GFN1-xTB (tight binding) predicts that GeSi2 in P-3m1 (-2.4% uniaxial strain along [1-100]) has a softest optical mode frequency at q = 0 (negative if unstable) of 59.16 cm^-1.